Simulation summary

We ran optB88-vdW on Pd3S2(10-11) surface (R32) (t_film = 13.1 Å) and found that its workfunction is 4.96 eV.
We ran DFT (PBEsol) on a B_Si center in Ag2ZnSiTe4 (I-42m) (on 1 of 5 sublattice sites) (remark: doubtful) and found that its substitutional energy is 1.09 eV.
When TaW5As6 (Amm2) is calculated with vdW-DF-C09, the density of states N(E) averaged over approximately EF ± 0.4 eV is 0.559 states/eV per atom.
We ran HSE03 on Pt5Sn (C2/m) and found that its density of states N(E) averaged over approximately EF ± 0.4 eV is 0.620 states/eV per atom.
We ran PET-OMat-S (machine-learned potential) on a Se_S center (next to 2 Au) in LaAuS2 (Pc) (on 1 of 16 sublattice sites) and found that its substitutional energy is 0.30 eV.
When Pd6MgIn (Cmmm) is calculated with DFT (PBEsol), the volume per atom is 15.3 Å^3/atom.
When Ba2SrS3(10-10) surface (P-3m1) (t_film = 7.6 Å) is calculated with r2SCAN meta-GGA, the ionization energy is 4.93 eV.
When cadmium telluride(110) surface (Pnma) (t_film = 7.9 Å) is calculated with DFT-LDA (remark: doubtful: it includes the strain energy of another functional's geometry), the γ_surf is 0.30 J/m².
We ran HSE06 hybrid DFT on MgBe2Zn2S5 (R3m) and found that its theoretical lowest direct band-gap energy E_dir is 3.978 eV and its harmonic mean of the directional hole effective masses is 0.546 m_0.
We ran LDA+U on NpOI (P4/nmm) and found that its largest on-site spin moment is 3.386 μ_B.
When the (11-20) surface of Co4Pt2Cu (R-3m) (5.2 Å film) is calculated with DFT (PBEsol), the net spin moment is 1.14 Bohr magnetons per atom.
When Ta4VMo (P4/mmm) is calculated with r2SCAN+SOC (remark: doubtful: it includes the strain energy of another functional's geometry), the ΔHf is -0.07 eV/atom.
When a neutral O vacancy (site 2 of 2) in Zr2O (P-31m) (27-atom cell, Zr-rich) is calculated with DFT (PBEsol), the energy of formation is -0.17 eV.
When K3NbO2S2 (Fmm2) is calculated with DFT (PBEsol), the K0 is 16 GPa.
When an Al_Co center in Ta4RhCo (P4/mcc) (on 1 of 4 sublattice sites) is calculated with r2SCAN+rVV10, the density of states N(E) averaged over approximately EF ± 0.4 eV is 0.813 states/eV per atom.
We ran r2SCAN meta-GGA on Hf3PtS8 (P2/m) and found that its average electron effective mass is 0.71 m_0.
When ZrTiPt2Se6Te2 (Cm) is calculated with BEEF-vdW, the density of states N(E) averaged over approximately EF ± 0.4 eV is 0.383 states/eV per atom.
When Ca4YIn5(110) surface (P4/mmm) (t_film = 8.0 Å) is calculated with DFT (PBEsol) (remark: doubtful), the density of states N(E) averaged over approximately EF ± 0.2 eV is 0.770 states/eV per atom.
We ran DFT (PBEsol) on a Bi_Ti center in Hf2TiSiO8 (I-4m2) (on 1 of 4 sublattice sites) and found that its net μ_spin per cell is 1 μ_B and its largest on-site spin moment is 0.296 μ_B.
When a (110) slab of FePd2Zn (roughly 8 Å in thickness, outermost Zn sites occupied by In) is calculated with r2SCAN meta-GGA, the workfunction is 4.46 eV.
When a (010) film of Sc3Ta2NbC6 (about 14 Å thick ({11-20} on the underlying hexagonal axes), with Hf for the outermost Sc) is calculated with DFT (PBEsol), the workfunction is 4.02 eV.
When the (100) surface of MgNiSn2 (Cmmm) (11.5 Å film) is calculated with GAM, the density of states N(E) averaged over approximately EF ± 0.2 eV is 0.543 states/eV per atom.
When Ni5SnSe2 (Fmmm) is calculated with r2SCAN+rVV10, the theoretical band-gap energy is 0.00 eV.
We ran HSE12s on a Fe_Co center in Ru2CoAl3 (I4/mmm) (dopant: Fe, 12.5%) and found that its density of states N(E) averaged over approximately EF ± 0.4 eV is 0.258 states/eV per atom, its degree of spin polarisation around EF is -14.47 %, its net μ_spin per cell is 10.98 μ_B and its largest on-site spin moment is 3.262 μ_B.